{"formula": "low-density amorphous structure of InGaZnO₄ at 5.24 grams per cubic centimetre", "case": "Ga atom (bonded to 4 O; 2.67 Å from the defect) at interstitial H (charge -1; as a hydroxyl; nearest metals Ga at 2.3 Å, Zn at 2.6 Å, Ga at 2.7 Å, Ga at 3.0 Å and In at 3.6 Å)", "xc": "DFT-r2SCAN", "remark": "such values missed their lab check; a learned potential made the glass; metals trap two of the electrons, and in HSE06 such forms are almost never as stable as charge +1", "C_Q(⁷¹Ga) [MHz]": -25.5, "quadrupolar asymmetry parameter η_Q": 0.69}